Computed values

r2SCAN+rVV10 predicts that the reaction Hf(NMe2)4 → C8H23HfN4* + H* (by C-H scission, on the surface's metal atoms; Hf(NMe2)4 = tetrakis(dimethylamido)hafnium) on Ru(0001), with a quarter layer of O in hcp hollows (2×2) (1.01 nm² cell) (remark: not checked against measurements) has a ΔE_rxn (separated reactants → adsorbed products) of -2.69 eV.
RPBE//rev-vdW-DF2 predicts that the reaction MoH* + H* → Mo* + H2* on Mo(110) (remark: this method puts whole depositions too far uphill) has a reaction energy for separately adsorbed reactants and products of 0.79 eV.